Calculated properties

Compound	Space group	Method	Result	lab value
Mn(H2PO4)2·4H2O	P-1	r²SCAN+U+rVV10 shifted to the HSE06 gap	direct absorption onset at α = 1 μm⁻¹ 6.98 eV; calculated optical absorption onset relative to Eg 1.49 eV; direct absorption onset at α = 10 μm⁻¹ 8.77 eV; direct contribution to the absorption coefficient at 589 nm 0.00 per μm; maximum theoretical PV efficiency for a 0.5-micrometer-thick absorber (direct absorption only) 0.0 %	-
NaPr2OsO6	P2_1/c	DFT (r2SCAN)	shear modulus μ 58.6 GPa; E 152 GPa; Poisson coefficient 0.29; crystal density 7.42 g/cc; inverse volume compressibility 123 GPa; universal anisotropy 0.22	-
SrNbNiAs2	I-4m2	DFT (r2SCAN)	main component Vzz of the EFG tensor at Sr -3.34 ×10²¹ V/m²; ηQ(Sr) 0.00; magnitude of e²qQ/h at the Sr site 24.6 MHz; highest ν_NQR(Sr) 4.10 MHz; main component Vzz of the EFG tensor at Nb 3.03 ×10²¹ V/m²; ηQ(Nb) 0.00	-
Pr2Be2SiO7	P-421m	DFT (r2SCAN)	V/N 11.5 Å^3/atom	-
CdP3	Pmmn	DFT (r2SCAN)	Drude plasma frequency 4.14 eV; rms electron group velocity at EF 12.5 ×10⁵ m/s; λ × ρ0 37.5 ×10⁻¹⁶ Ω m²; minimum plasma energy ħω_p 0.33 eV; largest principal value of ωp 7.14 eV; ρλ product along the best axis 12.7 ×10⁻¹⁶ Ω m²	-
Tl2NiInF6	Fm-3m	r²SCAN+U	main component Vzz of the EFG tensor at Tl 0.00 ×10²¹ V/m²; main component Vzz of the EFG tensor at Ni 0.00 ×10²¹ V/m²; main component Vzz of the EFG tensor at In 0.00 ×10²¹ V/m²; main component Vzz of the EFG tensor at F 9.17 ×10²¹ V/m²; ηQ(F) 0.00	-
MgFeV(P2O7)2	P1	r²SCAN+U	calculated energy gap 1.20 eV	-
KH2PO4	Cc	DFT (r2SCAN)	energy above the hull (EAH) 6 meV/atom; atomisation energy per atom 4.49 eV atom⁻¹; crystal density 2.32 g/cc	KH2PO4 (tetragonal, I-42d): density = 2.338 g/cm³ (single crystal)
BaCu6As4	I4/mmm	DFT (r2SCAN)	unscreened Drude plasma energy 4.38 eV; minimum unscreened ħω_p over polarizations 2.68 eV; ħω of the lowest plasmon 2.18 eV; width of the transparency window above the plasmon 0.00 eV; quasi-static Q_LSPR (−ε1/ε2) at 633 nm 1.9; solar-weighted absorptance of an optically thick sample 41 %	-
La2MgNi2Al3	Cm	DFT (r2SCAN)	shear modulus μ 31.2 GPa; E 80.9 GPa; Poisson coefficient 0.30; crystal density 5.12 g/cc; inverse volume compressibility 61.9 GPa; universal anisotropy 1.8	-
MgCoNiSn	F-43m	DFT (r2SCAN)	average partial charge on magnesium by Bader partitioning 1.60 e; average partial charge on cobalt by Bader partitioning -0.57 e; average partial charge on nickel by Bader partitioning -0.81 e; average partial charge on tin by Bader partitioning -0.22 e	-
RbYS2	R-3m	r²SCAN+rVV10	elastic stiffness constant C11 94.5 GPa; elastic stiffness constant C12 25.9 GPa; elastic stiffness constant C13 27.8 GPa; elastic stiffness constant C33 86.3 GPa; elastic stiffness constant C44 30.4 GPa; elastic stiffness constant C14 11.3 GPa	-
RbNaNiP2	Cmcm	DFT (r2SCAN)	P–P nearest-neighbor distance 2.18 angstrom; distance between the nearest nickel and phosphorus atoms 2.23 angstrom; distance between the nearest sodium and nickel atoms 2.90 angstrom; distance between the nearest rubidium and phosphorus atoms 3.43 angstrom	-
Rb2Pu3TiO12	R-3	r²SCAN+U	avg. Bader vol. (Rb) 30.4 Å^3; avg. Bader vol. (Pu) 14.2 Å^3; avg. Bader vol. (Ti) 6.8 Å^3; avg. Bader vol. (O) 16.2 Å^3	-
La2Pt4AgAs3	P-4m2	DFT (r2SCAN)	formation energy per atom -0.90 eV atom⁻¹	-
Sr2AgIn2	Amm2	DFT (r2SCAN)	avg. Bader vol. (Sr) 21.5 Å^3; avg. Bader vol. (Ag) 30.5 Å^3; avg. Bader vol. (In) 38.9 Å^3	-